Formula	Space group	Case	Theory	Remark	Work function Φ [eV]	lab value
RhRu (11-20) surface	No. 166	5.3 Å thick film	PBEsol	-	4.8	-
1T-palladium ditelluride (10-10) surface	-	14.2 Å thick film	r²SCAN	-	4.9	-
WMn2B4	Immm	(010) surface, 4.6 Å film	r²SCAN	-	5.0	-
SnNbS₄	-	sheet	PBE	-	5.7	-
NiAs2	-	(001) film, about 9 Å thick, with Pd for the outermost Ni	PBEsol	-	4.9	-
hcp Ag	P63/mmc	(0001) surface, 19.1 Å film	PBE	-	4.4	Ag (Fm-3m): work function = 4.7 eV (clean surface)
TiB	Pnma	(010) surface, 6.1 Å film	r²SCAN	-	3.9	-
RuMo (11-20) surface	No. 187	9.6 Å thick film	PBE	-	4.3	-
TiW	Cmmm	(010) surface, 9.0 Å film	PBEsol	-	4.8	-
SnZnNiFe (110) surface	No. 99	6.4 Å thick film	PBE	-	4.4	-
Ni₄W (110) surface	No. 87	4.0 Å thick film	PBEsol	-	4.7	-
Al2Ru	Fm-3m	(110) surface, 6.1 Å film	LDA	-	4.7	-
AlCo₂ (11-20) surface	No. 164	7.9 Å thick film	r²SCAN	-	4.9	-
4Hb-tantalum diselenide	No. 194	sheet, layer count 5	PBE+D3(BJ)	-	4.7	-
W₃Ta (0001) surface	No. 166	5.6 Å thick film	r²SCAN	-	4.1	-
MgNi2P	Pnma	(100) surface, 6.4 Å film	PBE	-	3.6	-
Sn₂CuAu (10-10) surface	No. 164	7.3 Å thick film	optB88-vdW	-	4.2	-
Y2Ni2Al	Immm	(100) surface, 8.3 Å film	WC	-	3.6	-
NiGdSi (100) surface	No. 129	10.1 Å thick film	PBEsol	-	3.3	-
PdCoGe (100) surface	No. 129	7.1 Å thick film	r²SCAN	doubtful	4.6	-
NiPdGe₂ (100) surface	No. 31	5.3 Å thick film	PBEsol	-	4.4	-
CsCl-type TiCo (110) surface	-	8.4 Å thick film	PBE	-	4.1	-
MnP-type platinum silicide (100) surface	-	13.9 Å thick film	PBEsol	-	5.1	PtSi (Pnma): work function = 4.97 eV
LaSi (lanthanum monosilicide)	No. 63	(100) slab, 6.9 Å thick film	r²SCAN	-	3.5	-